| Formula | Space group | System | Functional | Remark | Result | experimental value |
|---|---|---|---|---|---|---|
| hexagonal ScTe | P6₃/mmc | (101̄0)-plane biaxial strain: +1.5% | HISS | doubtful: the k-mesh, or the interpolation on it, may be too coarse | mean density of states in a window of roughly ±0.2 eV centred on E_F 0.450 states/eV per atom | - |
| monoclinic Sc₄AsS₄ | C2/m | - | r2SCAN meta-GGA | - | density 3.460 g/cm³; average nearest-neighbor distance 2.577 angstrom; a-axis lattice constant 12.44 angstrom; lattice parameter b 3.727 angstrom; unit-cell parameter c 9.176 angstrom; lattice angle β of the conventional cell 120.2 deg | - |
| tetragonal Li₅PTe | P4/mmm | - | PET-OMat-S (machine-learned potential) | - | shear modulus (VRH average) 28.59 GPa; modulus of elasticity (Hill average) 66.80 GPa; C11 83.90 GPa; C12 -6.85 GPa; C13 23.84 GPa; C33 52.49 GPa | - |
| tetragonal Pt₂NbLi | P4/mmm | (001)-plane biaxial strain: +1% | DFT (PBEsol) | - | volume per atom 14.3 Å³ per atom | - |
| tetragonal RaLi₂SiSe₄ | I4̄2m | - | DFT (PBEsol) | - | ε_s 9.4 | - |
| tetragonal Cu₂Co₂MoTi₃ | P4mm | - | PBEsol+SOC | - | mean density of states in a window of roughly ±0.2 eV centred on E_F 0.618 states/eV per atom | - |
| chalcopyrite AlCuSe₂ | I4̄2d | - | HSE06 hybrid DFT | - | calculated lowest direct band-gap energy E_dir 2.300 eV | band gap = 2.7 eV (chalcopyrite, direct) |
| monoclinic Ti₂V₂O₇ | C2/m | - | HSE06 hybrid DFT | - | maximum site-projected spin moment 1.861 μ_B | - |
| Ru2Ir3Ag3 | Pmm2 | - | HSE06 hybrid DFT | - | calculated bandgap energy 0.00 eV | - |
| orthorhombic PdPtCoCu | Pmmm | - | DFT-LDA | doubtful | mean Fermi speed 2.204 10⁵ m/s | - |
| GeF4 | I-43m | - | rev-vdW-DF2 | - | median optical transition energy 12.48 eV | - |
| In5Ga3Se8 | P3m1 | +2% uniaxial strain along [11-20] | MACE-MPA-0+D3(BJ) (machine-learned potential) | - | strain energy 2.079 meV/atom; uniaxial stress (+ tensile, − compressive) 1.159 GPa | - |